{"compound": "C2H7N5O4", "space_group": "P21/c, No. 14", "method": "DFT-HSE06", "calculated band gap [eV]": 3.5}
{"compound": "KSr2NpO5", "space_group": "Immm", "method": "DFT-HSE06", "calculated band gap [eV]": 3.2}